## third transition structure of water cleaving the Si-N bond of Si(OH)3-NHSi(CH3)3 (SiCN cluster model) with help from H3PO4 in aqueous solution, 3 further explicit waters, etchant at 1 mol/L, associative path; at this point: Si-N breaks
ωB97M-V/SMD//B3LYP-D4 results
Wiberg bond index (WBI) for the Si-N bond to the departing group: 0.15
central Si atomic charge (IAO): 1.91 e
IAO partial charge of the leaving nitrogen atom: -0.98 e

## the reaction CH3C(CH3)N* → CH3C(CH2)N* + H* on Al/Cu-terminated η2-CuAl(001) (axes b < c < a)
optB88-vdW//rev-vdW-DF2 results
remark: not checked against measurements
surface reaction energy ΔE, each adsorbate in its own cell: -0.10 eV

## H-terminated Si(110) except at the reaction site, reaction SiH2Cl2(g) → SiH2Cl* + Cl* (dissociative adsorption) at two top atoms that face each other across a trough (bare Si and bare Si), 1.25 nm² cell
transition-state theory on HSE06-D3(BJ)//r2SCAN+rVV10 results
remark: r2SCAN+rVV10 missed its lab check on barriers; a lower path may exist
decadic logarithm of the rate per available site in 1/s, from the gas phase over the barrier, at 1 Torr and 400 °C: 1.6
decadic logarithm of the rate per available site in 1/s, from the gas phase over the barrier, at 1 Torr and 600 °C: 1.7
decadic logarithm of the rate per available site in 1/s, from the gas phase over the barrier, at 1 Torr and 800 °C: 1.8
decadic logarithm of the rate per available site in 1/s, from the gas phase over the barrier, at 1 Torr and 1000 °C: 1.8
log₁₀ of the first-order rate constant for reaction from the adsorbed state, in s⁻¹, at 400 °C: 9.1
log₁₀ of the first-order rate constant for reaction from the adsorbed state, in s⁻¹, at 600 °C: 9.7

## La2O3(0001) (hexagonal, hydroxylated, 10.0 OH/nm²), N atom (bonded to 2 H and C, and to La of the surface; donating 2 H bonds to O) of intact adsorbed aniline, coverage 0.83 per nm²
PBEsol ΔSCF on r2SCAN+rVV10 geometries results
remark: not checked against measurements; one of several forms of this termination; the surface is metastable, as it has a lower form; a bond of the surface opens; a little less sure, as it converged slowly
N 1s XPS chemical shift vs. N bonded to 2 H and C in gas-phase aniline (C6H5NH2): -2.08 eV

## pristine Mo(110) slab, band of the antisymmetric C-H stretch of CH2 bonded to C and three Mo (one mode per cell) at the reacting site after the step ZnEt2 → ZnEt* + Et*, 1.1 nm² cell
r2SCAN+rVV10 results
remark: not checked against measurements; the product may have lower forms
IR intensity per cell with the field normal to the surface: 0.0 km/mol

## crystalline AlP (F-43m) containing 6.25 Cd_Al impurities per hundred Al sites (1.5×10²¹ cm⁻³), periodic array of neutral dopants, at the undoped r2SCAN lattice, no spin-orbit coupling
TASK on r2SCAN geometries results
remark: not checked against measurements
ε_v − ε_F: 0.157 eV
depth of the Fermi level below the CBM: 2.530 eV

## monoclinic gallium(III) oxide, Mg_{Ga}–Mg_{Ga} center, charge +1, spin 3/2, on the Ga site with 6 O at a mean 2.00 Å and the Ga site with 6 O at a mean 2.00 Å, about C1 symmetry, nucleus: O with 2 Ga at 1.90 Å and 1 Mg at 2.11 Å, 4.93 Å from the atom with the most spin
HSE results
¹⁷O isotropic hyperfine coupling constant: -22.6 MHz
anisotropic part b of the ¹⁷O hyperfine interaction (A∥ = a_iso + 2b): -33.9 MHz
C_Q(¹⁷O): -8.41 MHz
electric field gradient asymmetry parameter: 0.42
N↑ − N↓ in the atom's Voronoi cell: 0.644 electrons
N_s↑ − N_s↓ in the atom's PAW sphere: 0.013 electrons

## Ti(0001) + 7.6 F nm⁻² (terrace), etch step *TiF3 + *F → TiF4(g) (the Ti is an adatom, and takes F from the terrace), 1.19 nm² cell
transition-state theory on r2SCAN+rVV10 results
remark: not checked against measurements; a higher saddle may lie on the way; r2SCAN+rVV10's magnetism here may be an artefact; the products lie above the transition state
log10 of the rate constant of the barrier-crossing step at 25 °C, with k in s⁻¹: -1.8
log10 of the rate constant of the barrier-crossing step at 250 °C, with k in s⁻¹: 4.5
log10 of the rate constant of the barrier-crossing step at 600 °C, with k in s⁻¹: 7.9

## rutile SnO2, clean (110) surface, ordered monolayer of the thiol C12H23F3S (R-SH → RS* + H*, R = 12,12,12-trifluorododecyl, H* on a surface anion), 2.33 molecules per nm², 1 per cell
rev-vdW-DF2 results
remark: this kind of calculation missed its lab check; sensitive to the slab's thickness; such tilts were far too large
chain tilt angle from the surface normal: 64 deg

## m-zirconium dioxide, Se_{O}, charge -1, spin 1/2, on the O site with 3 Zr at a mean 2.09 Å, about C1 symmetry, nucleus: Zr with 7 O at 2.06 to 2.29 Å, 3.13 Å from the atom with the most spin
r2SCAN on HSE06 geometries results
remark: hardly checked against measurements for such a metal; much of the isotropic part may be the PAW potential's error; the isotropic part is numerically unsure by about 3 MHz; the orbital term is left out, and may be large; the isotropic part lacks core polarization; in a test radical the isotropic part was over 25% off the all-electron value
⁹¹Zr Fermi contact term A_iso: 29.1 MHz

## the gas-phase protolysis AlH(CH3)2 + CH3SH → Al(CH3S)(CH3)2 + H2
PW6B95-D3(BJ)//ωB97X-D3(BJ) results
ΔH of reaction at 298 K: -101.8 kJ mol⁻¹

## single In adatom on clean TiC(100)
rev-vdW-DF2 results
remark: the same calculation in r2SCAN+rVV10 missed its lab check on barriers
hopping barrier along the easiest diffusion direction: 0.139 eV

## CuAu-type In0.5Ga0.5As, Ag_{Ga}, net spin 0 μB at charge 0 and 1 μB at charge -1
r²SCAN results
remark: the spin is unsure
offset ΔQ of the potential energy curve minima for charge states 0 and -1: 1.16 amu^½ Å
maximum displacement of any atom between the q = 0 and q = -1 geometries: 0.03 Å

## a-Ga-Zn-O (cation ratio Ga:Zn = 2:1), O atom (bonded to 2 Ga and 2 Zn at 1.93 to 2.08 Å), defect-free, quenched sample 8
r2SCAN with semicore states results
remark: such values missed their lab check; a learned potential made the glass
C_Q (e²qQ/h) of ¹⁷O: 2.53 MHz

## an O vacancy holding one H in amorphous In-Si oxide (In:Si = 5:1), mean over sites
HSE06 (relaxed in HSE06) + transition-state theory with r2SCAN prefactors results
remark: a learned potential made the glass; not checked against measurements; in r2SCAN it would probably ionise first at some sites
lg(k/s⁻¹) at 100 °C of the lowest-barrier reaction turning metal-bound H into hydroxyl, q = +1: -1.8
lg(k/s⁻¹) at 250 °C of the lowest-barrier reaction turning metal-bound H into hydroxyl, q = +1: 2.4
lg(k/s⁻¹) at 400 °C of the lowest-barrier reaction turning metal-bound H into hydroxyl, q = +1: 4.8

## bixbyite In2O3 in Ia-3, Co on In's site, charge -1, spin 3/2, on the In site with 6 O at a mean 2.19 Å, about C2 symmetry, nucleus: In with 6 O at 2.11 to 2.25 Å, 3.83 Å from the atom with the most spin, mean of 2 alike
DD-PBE0 on HSE06 geometries results
remark: rough, as it's sensitive to the k-mesh; the isotropic part lacks core polarization
isotropic part of the ¹¹⁵In hyperfine interaction: 8.17 MHz
axial component of the ¹¹⁵In hyperfine tensor, (A∥ − a_iso)/2: 0.51 MHz

## Cu3Sn(100) slab in Pmmn, #59, D0a structure, axes b < c < a, 16.4 Å slab, with a stepped cut in a cell of 4.28 × 9.56 Å, for the Sn atom 0.81 Å below the outermost atom
r²SCAN results
net Bader charge: 0.26 e
shortest Sn-Cu interatomic distance: 2.623 Å

## α-aluminum oxide, P_{i}, charge -1
GGA-PBEsol results
on-site IFC of P (softest axis): 17.1 eV/Å²
on-site IFC of P (intermediate axis): 34.0 eV/Å²
on-site force constant of P along the stiffest direction: 39.9 eV/Å²

## reaction Ru(dmpd)* → Ru* + dmpd* on Ru(10-15) precovered with 13.3 O per nm², 1.35 nm² cell, dmpd: 2,4-dimethylpentadienyl
r2SCAN+rVV10//rev-vdW-DF2 results
remark: this method puts whole depositions too far uphill; the layer rearranges into a higher form than its reference, and a lower one may exist; the search may have missed a lower arrangement of the layer
surface reaction energy ΔE, each adsorbate in its own cell: 0.97 eV

## polar orthorhombic (Pca21) HfO2 with Y on 3.12% of the cation sites and P on 3.12% of the cation sites, stress-free, one quasi-random Hf30YPO64 cell, single domain, axis 1 the long one and 3 along the polarization as counted from fluorite
r2SCAN+rVV10 results
remark: not checked against measurements
piezoelectric coefficient d33: -1.5 pm/V
piezoelectric coefficient d31: -3.4 pm/V
piezoelectric coefficient d32: -2.0 pm/V
piezoelectric coefficient d15: -2.3 pm/V
piezoelectric coefficient d24: 7.1 pm/V
d33,f (clamped film, along c): -3.28 pm/V

## β-silicon nitride in P63/m, #176, P_{Si}–O_{i} center, net spin 0 μB at charge +1 and 1 μB at charge 0, in a metastable form at charge 0
HISS + one-dimensional multiphonon theory with HSE06 coupling results
remark: the pair isn't bound at some charges; the carrier changes its orbital on the way; from an extrapolated curve; near or past the s-wave limit, so it only shows fast capture; such values missed their lab check badly, and real capture can be far faster
direct nonradiative multiphonon electron capture cross section at T = 300 K, initial charge state +1: 5.1e-13 cm²

## the first intermediate in the aqueous cleavage of the Si-N bond of Si(SiH3)2(NH2)-NHSiH3 (a cluster model of silicon-rich nitride) by HF, 3 further explicit waters, etchant at 1 mol/L, associative path; at this point: adduct
ωB97M-V/SMD//B3LYP-D4 results
Wiberg bond index (WBI) for the Si-N bond to the departing group: 0.77
central Si atomic charge (IAO): 1.00 e
IAO partial charge of the leaving nitrogen atom: -1.15 e
Wiberg bond index of the newly formed Si–F bond: 0.42

## reduced-density amorphous InGaZnO4 (ρ = 5.24 g cm⁻³), Ga atom (bonded to 4 O; to 5 O without the defect; 2.35 Å from the defect) at an O vacancy (charge +2; the missing O was bonded to 1 In, 1 Ga and 1 Zn; nearest metals Ga at 2.4 Å, In at 2.5 Å, Zn at 2.6 Å, Ga at 2.8 Å and Zn at 3.3 Å)
HSE06 on r2SCAN geometries results
remark: such values missed their lab check; a learned potential made the glass
nuclear quadrupole coupling constant C_Q of ⁷¹Ga: 14.5 MHz

## SiO2(101) (α-cristobalite, 4.9 single silanols/nm²), band of the Si-O stretch of OH bonded to Si (mixed with the bend of OH bonded to Si; motion of the slab's own bonds; 5 modes per cell) at the reacting site before the step O-H* + GaMe3 → O-GaMe2* + CH4, 1.6 nm² cell
GGA-PBEsol results
average bond length for the stretching mode: 1.641 Å